Simulation summary

## a-W65O35, melt-quenched, frozen ions
PBEsol + Kubo-Greenwood results
remark: the same calculation in r2SCAN missed its lab check on glasses; its elements have begun to separate, so it may depend on the cell's size; not fully relaxed; a learned potential made the glass
ρ(T → 0): 237 μΩ cm

## Cu (space group Fm-3m), randomly placed interstitial H atoms, 2.9 per 100 lattice sites, atoms at rest, averaged over directions
PBEsol + Kubo-Greenwood results
remark: not checked against measurements
residual (zero-temperature) resistivity: 3.5 μΩ cm
concentration-normalised residual resistivity of the defects: 1.2 μΩ cm per % of sites

## Rh (space group Fm-3m), randomly placed interstitial N atoms, 5.8 per 100 lattice sites, atoms at rest, averaged over directions
PBEsol + Kubo-Greenwood results
remark: not checked against measurements
residual (zero-temperature) resistivity: 12.4 μΩ cm
concentration-normalised residual resistivity of the defects: 2.1 μΩ cm per % of sites

## titanium nitride (space group Fm-3m), randomly distributed Cl_N substitutional defects, 12% of N sites, equivalent to 5.8 per 100 total lattice sites, no thermal vibrations, isotropic average
PBEsol + Kubo-Greenwood results
remark: not checked against measurements
residual (zero-temperature) resistivity: 55.0 μΩ cm
concentration-normalised residual resistivity of the defects: 9.5 μΩ cm per % of sites

## ditantalum nitride (space group P-3m1), randomly distributed Cu_Ta substitutional defects, 5% of Ta sites, equivalent to 3.0 per 100 total lattice sites, no thermal vibrations, isotropic average
LDA + Kubo-Greenwood on PBEsol geometries results
remark: not checked against measurements
residual (zero-temperature) resistivity: 52.8 μΩ cm
concentration-normalised residual resistivity of the defects: 17 μΩ cm per % of sites

## HfN (space group Fm-3m), randomly placed Hf vacancies, 5.8 per 100 lattice sites, or 12% of the Hf sites, atoms at rest, averaged over directions
LDA + Kubo-Greenwood on PBEsol geometries results
remark: not checked against measurements
residual (zero-temperature) resistivity: 53.4 μΩ cm
concentration-normalised residual resistivity of the defects: 9.3 μΩ cm per % of sites

## amorphous Ti36W54N10, melt-quenched, atoms at rest
LDA + Kubo-Greenwood on PBEsol geometries results
remark: the same calculation in r2SCAN missed its lab check on glasses; its elements have begun to separate, so it may depend on the cell's size; a learned potential made the glass
ρ(T → 0): 135 μΩ cm

## molybdenum disilicide (space group I4/mmm), O atoms dispersed at random in the lattice interstices, defect-to-lattice-site ratio 3.2:100, frozen ions, orientationally averaged
r²SCAN + Kubo-Greenwood on PBEsol geometries results
remark: not checked against measurements; over 15% unsure, as the sampled cells differ; the extrapolation to zero broadening is over 20% unsure; the cells have too few levels near the Fermi level for a sure extrapolation; the host has few or slow carriers, so it may be off severalfold
residual (zero-temperature) resistivity: 163 μΩ cm
concentration-normalised residual resistivity of the defects: 51 μΩ cm per % of sites

## Ni2Si (space group Pnma), antisite disorder, long-range order parameter 0.51, where 1 is ordered and 0 random, atoms at rest, averaged over directions
PBEsol + Kubo-Greenwood results
remark: not checked against measurements; the lattice partly rebuilt itself on relaxing; a cell changed shape, which a film might not allow
residual (zero-temperature) resistivity: 83.2 μΩ cm

## Al1 Au1 (space group P21/m), randomly distributed Al_Au substitutional defects, 12% of Au sites, equivalent to 6.0 per 100 total lattice sites, no thermal vibrations, isotropic average
LDA + Kubo-Greenwood on PBEsol geometries results
remark: not checked against measurements; the perfect host distorts too; a cell changed shape, which a film might not allow
residual (zero-temperature) resistivity: 29.7 μΩ cm
concentration-normalised residual resistivity of the defects: 5.0 μΩ cm per % of sites

## aluminum (space group Fm-3m), N atoms dispersed at random in the lattice interstices, defect-to-lattice-site ratio 5.8:100, frozen ions, orientationally averaged
LDA + Kubo-Greenwood on PBEsol geometries results
remark: not checked against measurements
residual (zero-temperature) resistivity: 19.1 μΩ cm
concentration-normalised residual resistivity of the defects: 3.3 μΩ cm per % of sites

## tungsten (space group Im-3m), C atoms dispersed at random in the lattice interstices, defect-to-lattice-site ratio 3.0:100, frozen ions, orientationally averaged
LDA + Kubo-Greenwood on PBEsol geometries results
remark: not checked against measurements; spin-orbit coupling, which is left out, would probably raise it
residual (zero-temperature) resistivity: 18.7 μΩ cm
concentration-normalised residual resistivity of the defects: 6.2 μΩ cm per % of sites

## TiC (space group Fm-3m), randomly placed Cl atoms on C sites, 2.9 per 100 lattice sites, or 6% of the C sites, atoms at rest, averaged over directions
r²SCAN + Kubo-Greenwood on PBEsol geometries results
remark: not checked against measurements; the extrapolation to zero broadening is over 20% unsure
residual (zero-temperature) resistivity: 58.2 μΩ cm
concentration-normalised residual resistivity of the defects: 20 μΩ cm per % of sites

## titanium disilicide (space group Fddd), randomly distributed Si_Ti substitutional defects, 19% of Ti sites, equivalent to 6.2 per 100 total lattice sites, no thermal vibrations, isotropic average
r²SCAN + Kubo-Greenwood on PBEsol geometries results
remark: not checked against measurements; many defects may have changed form on relaxing
residual (zero-temperature) resistivity: 102 μΩ cm
concentration-normalised residual resistivity of the defects: 16 μΩ cm per % of sites

## Al4 Ca1 (space group I4/mmm), antisite mixing between the sublattices, direction-averaged, atomic motion neglected, long-range order 0.75, ordered limit 1, random limit 0
PBEsol + Kubo-Greenwood results
remark: not checked against measurements; the lattice partly rebuilt itself on relaxing; a cell changed shape, which a film might not allow
residual (zero-temperature) resistivity: 100 μΩ cm

## Al3Nb (space group I4/mmm), randomly placed Al atoms on Nb sites, D022 structure, 6.2 per 100 lattice sites, or 25% of the Nb sites, atoms at rest, averaged over directions
LDA + Kubo-Greenwood on PBEsol geometries results
remark: not checked against measurements; may be somewhat high, as the method gives the perfect crystal a resistivity too; the host has few or slow carriers, so it may be off severalfold
residual (zero-temperature) resistivity: 228 μΩ cm
concentration-normalised residual resistivity of the defects: 36 μΩ cm per % of sites

## Al3Ti (space group I4/mmm), randomly placed Al atoms on Ti sites, D022 structure, 6.2 per 100 lattice sites, or 25% of the Ti sites, atoms at rest, averaged over directions
r²SCAN + Kubo-Greenwood on PBEsol geometries results
remark: not checked against measurements
residual (zero-temperature) resistivity: 110 μΩ cm
concentration-normalised residual resistivity of the defects: 18 μΩ cm per % of sites

## tantalum (space group Im-3m), B atoms dispersed at random in the lattice interstices, defect-to-lattice-site ratio 6.0:100, frozen ions, orientationally averaged
PBEsol + Kubo-Greenwood results
remark: not checked against measurements
residual (zero-temperature) resistivity: 32.7 μΩ cm
concentration-normalised residual resistivity of the defects: 5.5 μΩ cm per % of sites

## titanium (space group P63/mmc), randomly distributed Si_Ti substitutional defects, defect-to-lattice-site ratio 3.1:100, frozen ions, orientationally averaged
r²SCAN + Kubo-Greenwood on PBEsol geometries results
remark: not checked against measurements
residual (zero-temperature) resistivity: 66.7 μΩ cm
concentration-normalised residual resistivity of the defects: 21 μΩ cm per % of sites

## platinum silicide (space group Pnma), randomly distributed Si_Pt substitutional defects, 6% of Pt sites, equivalent to 3.0 per 100 total lattice sites, no thermal vibrations, isotropic average
PBEsol + Kubo-Greenwood results
remark: not checked against measurements; the perfect host distorts too; part may come from the host's own distortion; many defects may have changed form on relaxing
residual (zero-temperature) resistivity: 99.0 μΩ cm
concentration-normalised residual resistivity of the defects: 33 μΩ cm per % of sites

## TaN (space group P-6m2), randomly placed Ta vacancies, 11.8 per 100 lattice sites, or 24% of the Ta sites, atoms at rest, averaged over directions
LDA + Kubo-Greenwood on PBEsol geometries results
remark: not checked against measurements; unreliable and perhaps mostly an artifact, as the method gives even the perfect crystal a sizable resistivity; the host has few or slow carriers, so it may be off severalfold; a cell changed shape, which a film might not allow
residual (zero-temperature) resistivity: 489 μΩ cm
concentration-normalised residual resistivity of the defects: 42 μΩ cm per % of sites

## a-W80O20, melt-quenched, frozen ions
r²SCAN + Kubo-Greenwood on PBEsol geometries results
remark: this method missed its lab check on glasses; a learned potential made the glass
ρ(T → 0): 176 μΩ cm

## trititanium aluminide (space group P63/mmc), antisite mixing between the sublattices, direction-averaged, atomic motion neglected, long-range order 0.00, ordered limit 1, random limit 0
r²SCAN + Kubo-Greenwood on PBEsol geometries results
remark: not checked against measurements
residual (zero-temperature) resistivity: 194 μΩ cm

## PtAl (space group P213), randomly placed Al vacancies, 6.2 per 100 lattice sites, or 12% of the Al sites, atoms at rest, averaged over directions
r²SCAN + Kubo-Greenwood on PBEsol geometries results
remark: not checked against measurements; may be somewhat high, as the method gives the perfect crystal a resistivity too; the host has few or slow carriers, so it may be off severalfold; spin-orbit coupling, which is left out, would probably lower it
residual (zero-temperature) resistivity: 78.7 μΩ cm
concentration-normalised residual resistivity of the defects: 13 μΩ cm per % of sites

## Al3 Pt2 (space group P-3m1), randomly distributed Pt_Al substitutional defects, 10% of Al sites, equivalent to 6.0 per 100 total lattice sites, no thermal vibrations, isotropic average
PBEsol + Kubo-Greenwood results
remark: not checked against measurements; spin-orbit coupling, which is left out, would probably raise it
residual (zero-temperature) resistivity: 66.1 μΩ cm
concentration-normalised residual resistivity of the defects: 11 μΩ cm per % of sites

## ditungsten nitride (space group I41/amd), randomly distributed W vacancies, 18% of W sites, equivalent to 12.0 per 100 total lattice sites, no thermal vibrations, isotropic average
PBEsol + Kubo-Greenwood results
remark: not checked against measurements
residual (zero-temperature) resistivity: 189 μΩ cm
concentration-normalised residual resistivity of the defects: 16 μΩ cm per % of sites

## nickel disilicide (space group Fm-3m), H atoms dispersed at random in the lattice interstices, defect-to-lattice-site ratio 5.8:100, frozen ions, orientationally averaged
LDA + Kubo-Greenwood on PBEsol geometries results
remark: not checked against measurements; the extrapolation to zero broadening is over 20% unsure
residual (zero-temperature) resistivity: 8.5 μΩ cm
concentration-normalised residual resistivity of the defects: 1.5 μΩ cm per % of sites

## ruthenium (space group P63/mmc), randomly distributed Si_Ru substitutional defects, defect-to-lattice-site ratio 3.1:100, frozen ions, orientationally averaged
r²SCAN + Kubo-Greenwood on PBEsol geometries results
remark: not checked against measurements
residual (zero-temperature) resistivity: 22.8 μΩ cm
concentration-normalised residual resistivity of the defects: 7.3 μΩ cm per % of sites

## zirconium nitride (space group Fm-3m), randomly distributed H_N substitutional defects, 6% of N sites, equivalent to 2.9 per 100 total lattice sites, no thermal vibrations, isotropic average
r²SCAN + Kubo-Greenwood on PBEsol geometries results
remark: not checked against measurements
residual (zero-temperature) resistivity: 31.4 μΩ cm
concentration-normalised residual resistivity of the defects: 11 μΩ cm per % of sites

## Al6 Re1 (space group Cmcm), randomly distributed Al vacancies, 7% of Al sites, equivalent to 6.1 per 100 total lattice sites, no thermal vibrations, isotropic average
PBEsol + Kubo-Greenwood results
remark: not checked against measurements; the perfect host distorts too; many defects may have changed form on relaxing; not fully relaxed
residual (zero-temperature) resistivity: 138 μΩ cm
concentration-normalised residual resistivity of the defects: 23 μΩ cm per % of sites

## molybdenum (space group Im-3m), randomly distributed Al_Mo substitutional defects, defect-to-lattice-site ratio 6.0:100, frozen ions, orientationally averaged
r²SCAN + Kubo-Greenwood on PBEsol geometries results
remark: not checked against measurements
residual (zero-temperature) resistivity: 40.1 μΩ cm
concentration-normalised residual resistivity of the defects: 6.7 μΩ cm per % of sites

## dimolybdenum nitride (space group I41/amd), randomly distributed H_N substitutional defects, 36% of N sites, equivalent to 12.0 per 100 total lattice sites, no thermal vibrations, isotropic average
PBEsol + Kubo-Greenwood results
remark: not checked against measurements; the perfect host distorts too; even the perfect host changes shape in PBEsol, so it may not keep this structure
residual (zero-temperature) resistivity: 70.7 μΩ cm
concentration-normalised residual resistivity of the defects: 5.9 μΩ cm per % of sites